First-principles data

DFT (PBEsol) predicts that Mg6WTeO12 (R-3) (remark: without LO-TO splitting) has a maximum zone-center phonon frequency (no LO-TO splitting) of 832 cm^-1.
vdW-DF-cx predicts that AlB2-type TaB2 (P6/mmm) (remark: without LO-TO splitting) has a maximum zone-center phonon frequency (no LO-TO splitting) of 812 cm^-1.
PBE+D3(BJ) predicts that SnBi2Sb2Te7 (P-3m1, trigonal) (under an applied pressure of 0.5 GPa) (remark: without LO-TO splitting) has a maximum zone-center phonon frequency (no LO-TO splitting) of 166 cm^-1.
vdW-DF-C09 gives Cu3Au-type TaIr3 ((001) biaxial strain, ε_∥ = +2.25%, ε_⊥ = 0) (remark: without LO-TO splitting) a maximum zone-center phonon frequency (no LO-TO splitting) of 160 cm^-1.